| compound | symmetry | functional | remark | result |
|---|---|---|---|---|
| KSrIr | P-3m1, no. 164 | r²SCAN+rVV10 | the magnetic order is undecided | magnetic moment 0.00 μB per atom |
| Rb2NiCl6 | I4/mmm, no. 139 | r²SCAN+rVV10 with independent particles and r²SCAN+rVV10's gap | - | electronic permittivity by independent particles 22.88; spread of the onset of absorption between polarisations 0.37 eV |
| AlSiS | R-3m, no. 166 | HSE06+D3 | - | formation energy -0.65 eV per atom |
| RbFeSeS | Immm, no. 71 | r²SCAN+rVV10 | - | density 3.83 g/cm³; energy above competing phases 3 meV/atom; cohesive energy 3.87 eV/atom |
| RaHgTeS | P63mc, no. 186 | vdW-DF-cx | - | magnetic moment 0.00 μB per atom |
| Sr3PbO4 | Pm-3m, no. 221 | HSE06 | - | computed least direct gap 2.15 eV |
| ZrSnO4 | Pmn21, no. 31 | r²SCAN+rVV10 | - | electron effective mass 0.44 electron masses |
| Zn2AuAlSe4 | I-4 | r²SCAN | - | volume 23.5 Å³ per atom |